Calculated properties

Q: What does DFT-r2SCAN give for the (1 1 0) surface plane of AgTiO(AsO₄) (C2/c) (top layer O, then AgOAs)?
A: The calculated gap at face is 1.80 eV.

Q: What does DFT-r2SCAN give for CuHPO₄(022̄1) surface (R3̄) (top layer O (out of CuO), then H, 3 O, P, Cu (out of CuO), O, O, HPO, CuO, Cu, HPO, O, 2 O, 2 O, O, HPO, Cu, CuO, HPO, O, O and CuO)?
A: The calculated gap at face is 1.19 eV.

Q: What does r2SCAN+rVV10 give for AgMg₂AlSe₄(1 0 1) surface (I4̄2m) (top layer a half-occupied layer of Ag, then Se)?
A: The calculated gap at face is 1.94 eV.

Q: What does r2SCAN+rVV10 give for the (100) surface of ZnTe (F-43m) (ending in half a plane of Zn over Te)?
A: The calculated gap at face is 1.84 eV.

Q: What does r2SCAN+U give for Ba₂YFe₃O₈(1 0 2) surface (P4/mmm) (top layer a half-occupied layer of FeO, then Ba)?
A: The calculated gap at face is 0.66 eV.

Q: What does DFT-r2SCAN give for Zn₂Ge₃O₈(1 1 0) surface (P4₃32) (top layer a half-occupied layer of Ge₂O₄, then 2 O)?
A: The calculated gap at face is 2.30 eV.

Task: estimate the DFT-r2SCAN result for Ba₃GeO₅(1 0 1) surface (P4/ncc) (top layer a half-occupied layer of O, then O, O, Ba₂O, O, Ba₂Ge₂, O, Ba₂O, O, O, 2 O and O).
Answer: calculated gap at face 2.97 eV

Q: What does DFT-r2SCAN give for SrMnAsF(1 1 4) surface (P4/nmm) (top layer As, then Sr)?
A: The calculated gap at face is 1.09 eV.

Q: What does DFT-r2SCAN give for ZnBeO₂(1 1 0) surface (I4̄2d) (top layer O, then ZnBe)?
A: The calculated gap at face is 3.37 eV.

Q: What does r2SCAN+rVV10 give for the (001) surface of RbFeS2 (Immm) (ending in Rb over S)?
A: The calculated gap at face is 1.29 eV.

Q: What does r2SCAN+U give for Ag₂Ni₂TeO₆(0 0 1) surface (C2/m) (top layer a half-occupied layer of Ag, then 3 O)?
A: The calculated gap at face is 0.88 eV.

Q: What does r2SCAN+rVV10 give for PdH₂S₄O₁₄(1 0 0) surface (P2₁/c) (top layer H, then O)?
A: The calculated gap at face is 1.88 eV.